HSE06 (partly with r²SCAN force constants) + T-matrix and Boltzmann transport gives a Co dopant on a Zn site in ZnInGaO4 (space group #160) (ordered structure, charge state +1, 4 unpaired electrons, free-carrier scattering neglected, defect concentration 1 × 10²⁰ cm⁻³) (remark: the same calculation in r2SCAN missed its lab check on dopants that give free carriers; the defect's scattering is probably a little low; leaves out scattering by the defect's spin or reorientation; the change in the bonds probably reaches beyond the atoms calculated; the real, disordered material conducts heat much less well) a κL (⊥ c, 300 K) of 25.2 W/(m·K) and a phonon thermal conductivity parallel to the c-axis at T = 300 K of 16.8 W/(m·K). PBEsol (partly with r²SCAN force constants) + T-matrix and Boltzmann transport predicts that interstitial Cl in zinc blende BN (charge state +1, free-carrier scattering neglected) (remark: the same calculation in r2SCAN missed its lab check on dopants that give free carriers; the defect's scattering is probably a little low; may not be converged in the phonon mesh; from a small supercell, whose images affect the defect strongly; rough, as an atom is too loosely held to be harmonic; rough, as its distortion may be an artifact of one k-point) has a lattice thermal conductivity κL (300 K, 1e17 defects/cm³) of 864 W/(m·K), a κL at 300 K with 1 × 10¹⁸ defects/cm³ of 831 W/(m·K), a lattice thermal conductivity κl (300 K, 1e19 defects/cm³) of 643 W/(m·K), a lattice thermal conductivity κL (300 K, 1e20 defects/cm³) of 250 W/(m·K) and a phononic thermal conductivity at 300 K with 1 × 10²¹ defects per cubic centimetre of 47.4 W/(m·K).